Formula; Symmetry; Method; Result
Pt₂IrO₆; C2/m, No. 12; r2SCAN+rVV10; "electric field gradient V_zz at Ir 35.0 ×10²¹ V/m²; η of the EFG at Ir 0.20; Ir quadrupolar coupling constant C_Q (absolute value) 690 MHz; frequency of the uppermost Ir NQR line 347 MHz"
LaAuO₃; Pbcm, No. 57; r²SCAN; "electric field gradient V_zz at Au 20.0 ×10²¹ V/m²; η of the EFG at Au 0.04"
Pd4AuGa; Cmmm; r²SCAN; "electric field gradient V_zz at Au -8.47 ×10²¹ V/m²; η of the EFG at Au 0.07; Au quadrupolar coupling constant C_Q (absolute value) 112 MHz; frequency of the uppermost Au NQR line 56.0 MHz"
La₃IrSn; Pnma, No. 62; r²SCAN; "electric field gradient V_zz at Ir 30.5 ×10²¹ V/m²; η of the EFG at Ir 0.21; Ir quadrupolar coupling constant C_Q (absolute value) 602 MHz; frequency of the uppermost Ir NQR line 303 MHz"
La₄PdAu; P4/mcc, No. 124; r²SCAN; "electric field gradient V_zz at Au 3.67 ×10²¹ V/m²; η of the EFG at Au 0.00; Au quadrupolar coupling constant C_Q (absolute value) 48.5 MHz; frequency of the uppermost Au NQR line 24.3 MHz"
NdOs₄As₁₂; Im3̄, No. 204; r²SCAN; "electric field gradient V_zz at Os 15.2 ×10²¹ V/m²; η of the EFG at Os 0.00; Os quadrupolar coupling constant C_Q (absolute value) 317 MHz; frequency of the uppermost Os NQR line 158 MHz"
K₂HgCl₂F₂; Pbam, No. 55; r²SCAN; "electric field gradient V_zz at Hg -1.88 ×10²¹ V/m²; η of the EFG at Hg 0.10"
KCuHgF₆; P312, No. 149; r²SCAN; "electric field gradient V_zz at Hg 17.2 ×10²¹ V/m²; η of the EFG at Hg 0.00; Hg quadrupolar coupling constant C_Q (absolute value) 161 MHz; frequency of the uppermost Hg NQR line 80.3 MHz"
LaYAu₂Ga₂; P3̄m1, No. 164; r²SCAN; "electric field gradient V_zz at Au 29.6 ×10²¹ V/m²; η of the EFG at Au 0.00; Au quadrupolar coupling constant C_Q (absolute value) 391 MHz; frequency of the uppermost Au NQR line 196 MHz"
Tm₂Au₂Sn; P4₂/mnm, No. 136; r²SCAN; "electric field gradient V_zz at Au 8.95 ×10²¹ V/m²; η of the EFG at Au 1; Au quadrupolar coupling constant C_Q (absolute value) 118 MHz; frequency of the uppermost Au NQR line 68.2 MHz"
SrAuCd; Pnma, No. 62; r²SCAN; "electric field gradient V_zz at Au 20.5 ×10²¹ V/m²; η of the EFG at Au 0.79"
Mg₂PtGa₃; P6₃/mmc, No. 194; r²SCAN; "electric field gradient V_zz at Pt -8.61 ×10²¹ V/m²; η of the EFG at Pt 0.00"